Computed values

Cu substituting for Ru at the Σ5 (310)[001] symmetric tilt grain boundary in CsCl-type RuAl, one solute atom per 0.84 nm²; DFT (r2SCAN) (remark: not checked against measurements); segregation energy from a substitutional site in bulk RuAl (negative if bound) (most stable site) 0.04 eV
Ru occupying Al sites at the coincidence-lattice interface of RuAl(110) against N-terminated TiN(111), antisite replacing Al, d = 0.9 Å from the interface plane, antisite density 1/1.64 nm⁻², coincidence cell 13:21, twist 11.3°, ε(TiN) = 1.7%, -1.2%; DFT (r2SCAN) (remark: not checked against measurements; an idealized interface, with no sites tried inside the TiN); segregation energy from a substitutional site in bulk RuAl (negative if bound) 0.24 eV
Cl substituting for Ru at the metastable form of the coincidence interface of RuAl(110) with O-terminated α-quartz SiO2(0001), one solute atom per 1.26 nm², with SiO2 strained 1.1% and -1% to fit a 10:6 surface-cell match at 0° rotation; DFT (r2SCAN) (remark: not checked against measurements; an idealized interface, with no sites tried inside the SiO2; the partner has distorted; the clean interface may be only metastable; a lower, rearranged form isn't counted; the host has moments that may be an artifact; the interface was relaxed in a higher electronic state; the solute relaxes over 1 Å off that site); segregation energy from a substitutional site in bulk RuAl (negative if bound) (most stable site) -4.70 eV
Si substituting for Al at the coincidence interface of RuAl(110) with Si-terminated 3C-SiC(111), one solute atom per 1.64 nm², with SiC strained 0.8% and -1.3% to fit a 13:20 surface-cell match at 16.1° rotation; DFT (r2SCAN) (remark: not checked against measurements; an idealized interface, with no sites tried inside the SiC; the host has moments that may be an artifact); segregation energy from a substitutional site in bulk RuAl (negative if bound) (most stable site) -0.19 eV
Al replacing Ru at the coincidence heterointerface of RuAl(110) and the Ta-terminated (0001) face of WC-prototype TaN, substituting on the most open Ru site, one antisite atom per 1.51 nm², matched at 6:10 surface cells, rotated by 24.7°, TaN strained by 1.6% and -0.5%; DFT (r2SCAN) (remark: not checked against measurements; an idealized interface, with no sites tried inside the TaN); segregation energy from a substitutional site in bulk RuAl (negative if bound) 0.55 eV